Task: estimate the r2SCAN result for GaB3N3P (P3m1).
Answer: hole mass (harmonic mean over directions) 0.345 m_e

Task: estimate the optPBE-vdW result for triclinic Pb6TeSe3Br4 (No. 1).
Answer: hole mass (harmonic mean over directions) 0.457 m_e

Q: What does r²SCAN+rVV10 give for an isolated sheet of monoclinic WO2Cl2 (No. 9) (1 monolayer) (remark: doubtful)?
A: The hole mass (harmonic mean over directions) is 1.576 m_e.

Task: estimate the r²SCAN+SOC result for monoclinic KGeF3 (No. 11) (remark: doubtful).
Answer: hole mass (harmonic mean over directions) 3.638 m_e

Task: estimate the rVV10 result for triclinic InSrBF6 (No. 1) (remark: doubtful).
Answer: hole mass (harmonic mean over directions) 2.861 m_e

Q: What does GLLB-SC give for Cd4SeTe3 (Amm2)?
A: The hole mass (harmonic mean over directions) is 0.214 m_e.

Q: What does PBEsol+D3 give for tetragonal SrBaSO (No. 119)?
A: The hole mass (harmonic mean over directions) is 0.617 m_e and the highest zone-centre vibration of the computed cell is 384.4 cm⁻¹.

Q: What does PBEsol+D3 give for Ba2Bi3SbO8 (Cm)?
A: The hole mass (harmonic mean over directions) is 1.257 m_e.